Calculated properties

formula & symmetry & functional & εs & expt. \\
\hline
CaP6N12H4 & Cmce, #64 & r²SCAN & 8.3 & - \\
CuFe2(P2O7)2 & P21/c, #14 & r²SCAN+U and HSE06 & 7.3 & - \\
CrSbS3 & Pnma, #62 & r²SCAN+rVV10 and PBEsol+U & 31.8 & - \\
ZrPN3 & C2/c, #15 & r²SCAN & 20.5 & - \\
orthorhombic BiB3O6 & - & r²SCAN & 20.0 & BiB3O6 (α, C2): static permittivity = 13.8 (single crystal, 298 K, component eps33, constant stress) \\
TlDyTe2 & R-3m & r²SCAN and r²SCAN+rVV10 & 20.4 & - \\
CeCrS3 & Pnma & r²SCAN+U and PBEsol+U & 22.6 & - \\
K2CoCr4O14·2H2O & P-1, #2 & r²SCAN+U and HSE06 & 6.3 & - \\
ZnCl2 & Pna21, #33 & r²SCAN and r²SCAN+rVV10 & 5.2 & - \\
Ca2In2O5 & Ima2 & r²SCAN & 13.2 & - \\
CaP & P-6m2, #187 & r²SCAN & 12.4 & - \\
Ag3BO3 & R-3c, #167 & r²SCAN & 10.7 & - \\
EuAl2Cl8 & P2/c, #13 & r²SCAN+rVV10 and HSE06 & 4.6 & - \\
RbBiS2 & R-3m, #166 & r²SCAN and r²SCAN+rVV10 & 41.8 & - \\
AsPS3 & Ima2, #46 & r²SCAN and r²SCAN+rVV10 & 6.8 & - \\
Cu2ZnSiSe4 & I-4 & r²SCAN & 10.5 & - \\
MnSb2F12 & P-1, #2 & PBEsol+U & 4.5 & - \\
CdZnSe2 & P-4m2 & r²SCAN and r²SCAN+rVV10 & 9.7 & - \\
double perovskite Sr2SmNbO6 & - & r²SCAN & 34.5 & static permittivity = 31.8 (ceramic, at 8.1 GHz) \\
Rb2Ti4O9 & C2/m, #12 & r²SCAN & 18.6 & - \\
Cs2Sn(IO3)6 & R-3, #148 & r²SCAN & 10.0 & - \\
CuZrNS & R-3m, #166 & r²SCAN & 21.4 & - \\
Na5Pr4Si4O16F & I-4, #82 & r²SCAN & 12.6 & - \\
Ba3Sr2Si2N6 & C2/c & r²SCAN & 18.9 & - \\
SrGe3Se4 & Pm, #6 & r²SCAN and r²SCAN+rVV10 & 26.0 & - \\
AgScSeS & R3m, #160 & r²SCAN & 16.6 & - \\
NaInP2O7 & P21/c, #14 & r²SCAN & 7.3 & - \\
CoGaAlO4 & P41, #76 & r²SCAN+U and HSE06 & 9.2 & - \\
HfV3O9 & Cc, #9 & r²SCAN+U and HSE06 & 13.1 & - \\
Tl2Nb3Br9 & C2/m, #12 & r²SCAN and r²SCAN+rVV10 & 9.7 & - \\
AgCoCrF6 & P-31c & r²SCAN+U and HSE06 & 5.5 & - \\
ScInS2 & P63/mmc, #194 & r²SCAN & 60.5 & - \\